Simulation summary

formula	space group	functional	permittivity at 633 nm (ε1)	permittivity at 633 nm (ε2)
ordered Mg0.5Zn0.5Al7	Amm2	r²SCAN	-60	18
ordered Mg0.7Zn0.3	C2/m	r²SCAN	-32	18